Calculated properties

trigonal ordered W0.5Mo0.5Al5 [P312, No. 149], +2% biaxial strain in the (0001) plane by PBEsol -> density of states N(E) averaged over approximately EF ± 0.4 eV 0.206 states/eV per atom, energy relative to the unstrained structure 10.11 meV atom⁻¹, mean in-plane stress (negative in compression) 5.165 GPa
monoclinic Hf2TiVSe8 [Pm, No. 6] by PBEsol -> density of states N(E) averaged over approximately EF ± 0.4 eV 0.378 states/eV per atom, spin polarisation in the vicinity of the Fermi level 69.73 %, maximum local spin moment 1.054 μ_B
monoclinic SnGe4Pb [P21, No. 4] by r2SCAN -> density of states N(E) averaged over approximately EF ± 0.4 eV 0.073 states/eV per atom
Zn2Pd3 [Fmmm] by PBE (remark: doubtful: it relaxed to a cell whose proportions differ from the given one's by over 8%) -> density of states N(E) averaged over approximately EF ± 0.4 eV 0.310 states/eV per atom
trigonal SnZrNb2S8 [P3m1, No. 156], +1.6% biaxial strain in the (0001) plane by GFN1-xTB (tight binding) (remark: doubtful: it relaxed to a cell whose proportions differ from the given one's by over 8%) -> density of states N(E) averaged over approximately EF ± 0.4 eV 0.762 states/eV per atom, energy relative to the unstrained structure 3.456 meV atom⁻¹, mean in-plane stress (negative in compression) 1.534 GPa
VSe2 [P-3m1] by PBE+D3(BJ) -> density of states N(E) averaged over approximately EF ± 0.4 eV 0.630 states/eV per atom, maximum local spin moment 0.476 μ_B
rhombohedral Ge3Bi2Te6 [R3m, No. 160], +1.6% biaxial strain in the (0001) plane, other dimensions held by rev-vdW-DF2 -> density of states N(E) averaged over approximately EF ± 0.4 eV 0.190 states/eV per atom, energy relative to the unstrained structure 4.050 meV atom⁻¹, mean in-plane stress (negative in compression) 1.355 GPa
orthorhombic TiIr3O8 [Cmmm, No. 65], +2% uniaxial strain along [001], other dimensions held by PBE -> density of states N(E) averaged over approximately EF ± 0.4 eV 0.423 states/eV per atom, energy relative to the unstrained structure 6.702 meV atom⁻¹, uniaxial stress (tension positive) 9.744 GPa
tetragonal TiRuO4 [P-421m, No. 113], +0.5% uniaxial strain along [001] by AM05 -> density of states N(E) averaged over approximately EF ± 0.4 eV 0.532 states/eV per atom
cubic NiSe2 [Pa-3, No. 205], -3% biaxial strain in the (111) plane by PBEsol -> density of states N(E) averaged over approximately EF ± 0.4 eV 0.572 states/eV per atom, energy relative to the unstrained structure 18.48 meV atom⁻¹, mean in-plane stress (negative in compression) -6.096 GPa
tetragonal NaNb4O5F [P4/mmm, No. 123], +2% biaxial strain in the (001) plane, other dimensions held by PBEsol -> density of states N(E) averaged over approximately EF ± 0.4 eV 0.247 states/eV per atom, energy relative to the unstrained structure 15.57 meV atom⁻¹, mean in-plane stress (negative in compression) 9.722 GPa
simple cubic Sb by LDA (remark: doubtful) -> density of states N(E) averaged over approximately EF ± 0.4 eV 0.504 states/eV per atom
LiMg2Mn3O8 [R3m], -3.6% biaxial strain in the (0001) plane, other dimensions held by PBEsol -> density of states N(E) averaged over approximately EF ± 0.4 eV 0.180 states/eV per atom, maximum local spin moment 2.448 μ_B, energy relative to the unstrained structure 34.14 meV atom⁻¹, mean in-plane stress (negative in compression) -16.12 GPa
HfZr3Se8 [C2/m] by PBEsol -> density of states N(E) averaged over approximately EF ± 0.4 eV 0.358 states/eV per atom
trigonal Li6CdTl5 [P3m1, No. 156] by PBEsol -> density of states N(E) averaged over approximately EF ± 0.4 eV 0.348 states/eV per atom
monoclinic Ge5Sn [P2/m, No. 10] by LDA -> density of states N(E) averaged over approximately EF ± 0.4 eV 0.067 states/eV per atom